r2SCAN meta-GGA gives Sc5Zn3 in P4/mmm a mean atomic volume of 20.2 Å3/atom.
r2SCAN meta-GGA predicts that Hf2Fe5SiB2 in P4/mbm, no. 127 has a mean atomic volume of 11.3 Å3/atom.
r2SCAN+U+rVV10 gives Cs3Mn2Cl7 in I4/mmm, no. 139 a mean atomic volume of 29.2 Å3/atom.
r2SCAN meta-GGA predicts that PuAgAsO in P4/nmm, no. 129 has a mean atomic volume of 17.7 Å3/atom.